NbNiAl2 in I4/mmm by r2SCAN meta-GGA => formation energy -0.2 eV atom⁻¹
Al2Ge in P-3m1 by DFT (PBEsol) => min. optical phonon freq. at Γ (imag. as negative) 65.36 1/cm
BaCuF4 in Cmc21, +3% biaxial strain in the (001) plane by DFT (PBE) => net magnetic moment μ 0.2 μ_B/atom
AsIPbSr in Pmm2 by PET-OMAD-S+D3(BJ) (machine-learned potential) (remark: without LO-TO splitting) => highest Γ-point phonon frequency 188 1/cm